Calculated properties

When the reaction O-H* + SiH3Me → O-SiH2Me* + H2 (SiH3Me = methylsilane) on amorphous Al2O3 with 7.2 OH per nm² (1.11 nm² cell) is calculated with r²SCAN+rVV10 (remark: one patch of a glass that a learned potential made; other bonds change too; the slab has a lower form), the Bader charge of the reacting Si atom at the transition state is 2.97 e.
We ran r²SCAN+rVV10 on the reaction OH* + BuNH2 → C4H10N* + H2O (BuNH2 = butylamine) on model SiOCH: methylated a-SiO$_2$, 2.8 Si-CH$_3$ nm⁻², 1.4 OH nm⁻² (1.45 nm² cell) (remark: one patch of a glass that a learned potential made; the slab may have a lower form) and found that its Bader charge of the reacting Si atom at the transition state is 3.32 e, its Bader charge of the reacting O atom at the transition state is -1.29 e, its Bader charge of the reacting N atom at the transition state is -1.45 e and its Bader charge of the reacting H atom at the transition state is 0.57 e.